Computed values

compound	system	method	remark	initial-state Zn 1s binding-energy shift (relative to its element's mean in the defect-free film) [eV]	initial-state Zn 1s binding-energy shift (relative to the same atom without the defect) [eV]
amorphous InGaZnO4	Zn atom (bonded to 4 O; 3.89 Å from the defect) at an O vacancy holding one H (charge -1; as H on metal; the missing O was bonded to 1 Ga and 3 Zn; nearest metals Zn at 1.8 Å, Zn at 1.9 Å, Zn at 2.0 Å, Ga at 3.0 Å and In at 3.3 Å)	r2SCAN meta-GGA	not checked against measurements; a learned potential made the glass; it may ionize in a larger cell; metals trap two of the electrons, and in HSE06 such forms are almost never as stable as charge +1; without the cell's charged background, about 0.2 eV higher per unit of positive charge; with the core hole its sign may differ	-0.45	-0.14